DFT results

Q: What does r2SCAN on HSE06 geometries give for the F_O–Ge_Zr center in monoclinic zirconia (charge 0, spin 1/2, on the O site with 3 Zr at a mean 2.09 Å, about C1 symmetry, nucleus: Zr with 7 O at 2.06 to 2.28 Å, 3.74 Å from the atom with the most spin) (remark: this charge is never the stable one; the isotropic part is numerically unsure by about 3 MHz; the isotropic part lacks core polarization; in a test radical the isotropic part was over 25% off the all-electron value)?
A: The isotropic ⁹¹Zr hyperfine coupling a is -3.40 MHz.